First-principles data

Q: What does r²SCAN+rVV10 give for a single Re atom on free-standing graphene with an N-doped divacancy (4 rim C atoms replaced by N) (where it lands)?
A: The Q_B(Re) is 1.58 e, the Hirshfeld spin population of Re, N↑ − N↓ is 2.64 μ_B, the net spin magnetization is 3 μ_B and the d_min(Re–N) is 1.98 Å.